First-principles data

compound; space group; system; method; result
HfNSnZr; P-6m2, No. 187; V_Hf[0], 32-atom supercell; r2SCAN; "mean outward relaxation of the nearest neighbours around the defect 0.070 angstrom; max. displacement of host atoms 0.092 angstrom"
LaMg2Pt2; P2/m, No. 10; In_Mg, substitution level 1/12; PET-OMAD-S (machine-learned potential); ΔE_sub 0.11 eV